Calculated properties

Within r²SCAN, the Ga vacancy near the interface between Al$_2$O$_3$ and Ga-terminated GaAs(001) (d = 6.1 Å from interface 1 on the GaAs side, upper GaAs (001) face with cation termination contacting Al$_2$O$_3$, 4×As coordination) (remark: one site in one model; one charge is only metastable; the defect moves or rebonds away from this site; not converged with the cell's size; a broken-symmetry spin state; the same calculation in HSE06 missed its lab check) is found to have a 0/-1 trap level above the GaAs valence band edge of -0.13 eV.

near-interfacial oxygen vacancy in the HfO$_2$/GaAs(110) system (5.4 Å into amorphous HfO$_2$ from interface 1, the upper GaAs(110) face against HfO$_2$, site bonded to 3 Hf) was studied in HSE06 (remark: one site in one model; the glass itself may hold the carrier; not converged with the cell's size; a lower structure may be missing; this method missed its lab check), where its +2/0 trap level above the GaAs valence band edge equals 1.09 eV, its energy from the +2/0 defect transition level up to the GaAs CBM equals 0.16 eV, its (+2/0) charge transition level above the a-HfO$_2$ VBM equals 4.50 eV and its trap depth below the conduction band of amorphous HfO$_2$, +2/0 transition equals 1.05 eV.

Within HISS, a near-interface V_As in a pseudomorphic Al$_{0.25}$Ga$_{0.75}$As/GaAs(001) heterostructure (interface 1, 9.2 Å into GaAs, 4×Ga coordination) (remark: one site in one model; a metastable level in HSE06; the same calculation in HSE06 missed its lab check) is found to have a +3/+2 trap level above the GaAs valence band edge of 0.27 eV, a +2/+1 trap level above the GaAs valence band edge of 0.07 eV, a +1/0 trap level above the GaAs valence band edge of 1.01 eV and a 0/-1 trap level above the GaAs valence band edge of 0.92 eV.